formula  system  method  remark  longest intra-adsorbate C-O bond length [angstrom]  r(Co–N) within the adsorbate [angstrom]  r(N–O) within the adsorbate [angstrom]
adsorbed Co(CO)3(NO) on CoSi(100) (mixed Co/Si termination, N(CH3)2 precoverage 2.6 nm⁻²)  periodic surface cell of 1.17 square nanometres  rev-vdW-DF2  a pose with a barely broken bond is lower; an adsorbed state may be short-lived; it may split as it lands  1.18  1.86  1.42